Computed values

Crystal, Space group, Case, Functional, Remark, Result
anatase TiO2, "I41/amd, no. 141", "interstitial Ag diffusion, path: the lowest for long-range travel, charge +2", r2SCAN, the supercell may bias an open shell's anisotropy; not checked against measurements, migration barrier at a hydrostatic volume change of -1.5% 1.082 eV; migration barrier at a hydrostatic volume change of +1.5% 0.924 eV; migration barrier at -2% biaxial strain in the (001) plane 0.893 eV; migration barrier at +2% biaxial strain in the (001) plane 1.054 eV; migration barrier at -1% strain under uniaxial stress along [100] in the most favourable orientation 0.874 eV; migration barrier at +1% strain under uniaxial stress along [100] in the most favourable orientation 0.912 eV
amorphous In-Zn-O with In:Zn = 2:1, -, "In atom (bonded to 5 O and 1 H; to 6 O without the defect; 2.11 Å from the defect) at an O vacancy holding one H (charge +1; as H on metal; the missing O was bonded to 3 In and 1 Zn; nearest metals In at 2.1 Å, In at 2.2 Å, In at 2.5 Å, Zn at 2.7 Å and In at 3.6 Å)", HSE06 on r2SCAN geometries, "such values missed their lab check, which had only other elements; a learned potential made the glass; includes a lasting rearrangement of the glass", quadrupole coupling C_Q of ¹¹⁵In 177 MHz
ZrAl3, "I4/mmm, no. 139", "D023 structure, in tension along [100], other stresses relaxed", r2SCAN, past the first instability in r2SCAN, "transverse strain (perpendicular to the load and to [010], at 12.5% tensile strain) -1.2 %; transverse strain (perpendicular to the load and to [010], at 15% tensile strain) -1.4 %; transverse strain (perpendicular to the load and to [010], at 17.5% tensile strain) -1.8 %; transverse strain (perpendicular to the load and to [010], at 20% tensile strain) -1.7 %; transverse strain (perpendicular to the load and to [010], at 21.2% tensile strain) -1.5 %"
amorphous SiO2 with an orthorhombic Hf0.5Zr0.5O2(100) overlayer, -, "O atom (bonded to 1 Si at 1.63 Å, 1 Hf at 2.09 Å and 1 Zr at 2.33 Å; 3.2 Å from the defect's centre; at the interface) at an O vacancy with added H (charge 0; spin moment 1 μB; 0.7 Å into the orthorhombic Hf0.5Zr0.5O2 from the interface) in a stack", HSE06 ΔSCF, atoms' shifts narrowly missed their lab check; one small model of the interface; the alloy is an ordered stand-in; the mean of any spin-split line, core-level O 1s binding-energy shift (relative to the same atom without the defect) -0.15 eV
OH-terminated m-ZrO2(-111) (4.5 bridging OH nm⁻²), -, "C atom (bonded to 3 H and N; one of 6 alike) of intact adsorbed SiH(NMe2)3, coverage 0.75 per nm²", PBEsol ΔSCF on r2SCAN+rVV10 geometries, not checked against measurements; a bond of the surface opens, core-level C 1s binding-energy shift (relative to C bonded to 3 H and N in gaseous SiH(NMe2)3) -0.63 eV
amorphous InGaZnO4 of low density (5.24 g/cm³), -, "Zn atom (bonded to 5 O; to 4 O without the defect; 2.56 Å from the defect) at interstitial H (charge -1; as a hydroxyl; nearest metals Zn at 2.5 Å, Zn at 2.6 Å, In at 2.8 Å, Ga at 2.9 Å and Zn at 3.1 Å)", HSE06 on r2SCAN geometries, "such values missed their lab check; a learned potential made the glass; the structure isn't a minimum in HSE06; metals trap two of the electrons, and in HSE06 such forms are almost never as stable as charge +1", quadrupole coupling C_Q of ⁶⁷Zn 18.2 MHz
"Si(100)-(2×1), with one I on each dimer atom", -, "etch step (*Si)2(*SiI)SiI + NH3(g) → (*Si)2(*SiI)Si(NH2) + HI(g) (NH3 replacing I), 1.18 nm² cell", HSE06-D3(BJ)//r2SCAN+rVV10 with a CCSD(T) cluster correction, not checked against measurements; includes the strain of a crowded layer, "adsorption energy before reaction (negative if bound) -0.13 eV; reaction energy (from the separated reactants to the separated products) 0.38 eV; reaction energy (from the separated reactants to the adsorbed products, before desorption) 0.13 eV; desorption energy of the gaseous product 0.25 eV"
SiO2/GaN structure with polar interfaces, -, Ga atom (bonded to 2 N at 2.14 to 2.17 Å with an angle of 96°; 2.3 Å from the defect's centre; 0.2 Å into the GaN from the interface at the Ga face (0001) of GaN) at an N vacancy (charge -1; 1.3 Å into the GaN from the interface at the Ga face (0001) of GaN) in a stack, HSE06 ΔSCF, atoms' shifts narrowly missed their lab check; one small model of the interface; atoms move off their sites, core-level Ga 2p binding-energy shift (relative to the mean line inside the GaN without the defect) -1.32 eV
alpha-Al2O3, R-3c, "Hf on Al's site next to Zr on Al's site, charge +1, spin 1/2, about C3 symmetry, nucleus: Hf with 6 O at 2.00 to 2.13 Å, part of the defect, 2.75 Å from the atom with the most spin", r2SCAN on HSE06 geometries, -, net spin on the atom (in its Voronoi cell) 0.260 electrons
"AlN(10-10), with one NH2 on each top Al and one H on each top N", -, "reaction NH2* + H2O2 → OOH* + NH3 (surface group's replacement), 0.93 nm² cell", HSE06-D3(BJ)//r2SCAN+rVV10, -, "calculated gap of the thin slab with its surface states (before the step) 4.91 eV; highest occupied level of the slab (before the step, relative to vacuum) -5.93 eV; lowest unoccupied level of the slab (before the step, relative to vacuum) -1.01 eV"
"HF-dosed m-WO3(001), initially clean, at an uptake of 5.5 HF nm⁻²", -, "removal of one surface atom as WO2F2(g), 1.08 nm² cell", HSE06//r2SCAN+rVV10, not checked against measurements; an upper bound, "removal energy (at the easiest site found, with any ligands taken from the surface) 3.13 eV"
adsorbate-free (-111) face of monoclinic-phase HfO2, -, "band of the symmetric N-C stretch of CH3 bonded to N (the lower in wavenumber of 2 such; one mode per cell) at the reacting site after the step SiMe2(NMe2)2 → SiMe2(NMe2)* + NMe2*, 1.3 nm² cell", PBEsol, such values missed their lab check in r2SCAN+rVV10; the product may have lower forms, harmonic wavenumber 926 cm-1
cubic BN (F-43m) with S on 6.25% of the N sites (5.3×10²¹ cm⁻³), -, "periodic array of neutral dopants, at the undoped r2SCAN lattice, no spin-orbit coupling", HSE06 on r2SCAN geometries, this method missed its lab check, calculated change in the band gap on doping (between the host-like band edges) -0.605 eV
the reactant complex of the gas-phase abstraction Pt(MeCp)(CH3)3 + O → Pt(cyclo[C(CH2)CHCHCHCH])(CH3)3 + OH, -, triplet, ωB97M-V//ωB97X-D3(BJ), not checked against measurements, enthalpy at 298 K relative to the separated reactants -45.3 kJ/mol
"(100) germanium substrate, originally bare with buckled dimers in a p(2×2) pattern, that has taken up 0.8 × 10¹⁴ O atoms cm⁻²", -, "recoil ejection of Ge from the surface, kick along the outward normal to the Ge atom, which has 2 Ge-Ge and 1 Ge-O bonds to the surface and lies 0.07 Å below the highest atom, 1.28 nm² cell at 0 K, one trajectory after a recoil of 6.258 eV, the departing fragment being the kicked atoms with any ligands that hung on them, less any that have broken away", r2SCAN molecular dynamics, -, magnetic moment within the departing fragment's atomic spheres (at 163.88 fs) 0.00 μB; magnetic moment within the departing fragment's atomic spheres (at 208.88 fs) 0.00 μB
Ti–O bond cleavage in Ti(OH)3-OTi(OH)3 (a cluster model of TiO2) by OH⁻ in aqueous solution, -, "no further explicit waters, etchant at 1 mol/L, hydrolysis", ωB97M-V/SMD//B3LYP-D4, "this method missed its lab check; includes the metal's uptake of water; the metal may hold too few waters; with so few waters the separated reactants lie too high, so the etchant seems too reactive; forms with a further bridge, which can be much lower, were left out", electronic energy of the reactant complex relative to the separated reactants -142.4 kJ/mol; electronic energy of the transition state relative to the separated reactants (Ti-O breaks) -105.3 kJ/mol; electronic energy of the product complex relative to the separated reactants -118.5 kJ/mol
"MFM capacitor at 0 V (ferroelectric: Pca21 Hf0.5Zr0.5O2 (111), both electrodes: Ir (111))", -, "6 cation planes thick, ordered alloy, fcc Ir strained to fit the film, abrupt single-domain model, polarization counted from cubic fluorite, polarized from bottom to top, with one O vacancy in the outermost layer at the top interface, one per 45 Å², neutral cell", LDA on r2SCAN+rVV10 geometries, not checked against measurements, "vacancy formation energy (relative to O2 at 0 K, uncorrected) 3.58 eV"
SiH2I adsorbed on Si-terminated Mo3Si(110) precovered with 3.0 CO per nm², -, 1.35 nm² cell, rev-vdW-DF2, this method missed its lab check on clean surfaces; an adsorbed state may be short-lived, "formation energy (against SiH4(g), HI(g) and H2(g)) -2.10 eV"
transition state of the gas-phase abstraction Cu(acac)2 + O → Cu(CH3C(O)CHC(CH2)O)(acac) + OH, -, quartet path; acac: acetylacetonate, ωB97X-D3(BJ), -, magnitude of the imaginary frequency 1584 cm-1; total Hirshfeld charge on the first reactant's atoms 0.13 e; net spin population on the first reactant's atoms 1.52
amorphous In-Zn oxide (In:Zn = 1:2), -, "O atom (bonded to 2 In and 2 Zn; 2.68 Å from the defect) at an O vacancy holding one H (charge +1; as H on metal; the missing O was bonded to 2 In and 2 Zn; nearest metals Zn at 1.9 Å, In at 2.3 Å, Zn at 2.6 Å, In at 2.7 Å and Zn at 3.1 Å)", HSE06 on r2SCAN geometries, such values missed their lab check; a learned potential made the glass, quadrupole coupling C_Q of ¹⁷O -1.75 MHz
(101)-oriented alpha-cristobalite SiO2 with a silanol number of 4.9 OH/nm2 (all single silanols), -, "reaction O-SiH2(NHtBu)* + HCOOH → O-SiH2(O2CH)* + tBuNH2 (co-reactant's ligand exchange; following O-H* + SiH2(NHtBu)2 → O-SiH2(NHtBu)* + tBuNH2; the grafted Si is bonded to one O of the surface), 1.63 nm² cell", r2SCAN+rVV10, not checked against measurements; the by-product is still bonded, "reaction energy (from the separated reactants to the adsorbed products, before desorption) -0.43 eV; desorption energy of the gaseous product 0.45 eV"
vitreous TiSi2O6, -, "reaction Si-O + H2O → Si-OH + H-O of one molecule with one Si-O bond, at one 1.61 Å bond picked as typical, with the attacked Si bonded to 4 O, and the leaving O to 2 Si at an angle of 134° to the bond, in the product", r2SCAN+rVV10, a learned potential made the glass; other bonds change too; the attacked bond doesn't fully break, Bader charge of the attacked Si 3.24 e; Bader charge of the leaving O -1.53 e; Bader charge of the molecule's O -1.41 e; Bader charge of the transferred H 0.69 e
Ga3AlP4, "P-43m, no. 215", "As replacing Al (As_{Al}), an ordered alloy", HSE06, a charge may not be stable, transition level above valence band (0/-1) 2.26 eV; transition level below conduction band (0/-1) 0.03 eV
Ru, P63/mmc, "Si-N pair (Si on Ru's site and interstitial N), 96-site supercell, 1.71 Å apart, sharing no host neighbours, N beside 4 Ru", RPBE on rescaled r2SCAN geometries, "not checked against measurements; the interaction reaches far, so further shells and periodic images may matter", binding energy (positive if they attract) 0.448 eV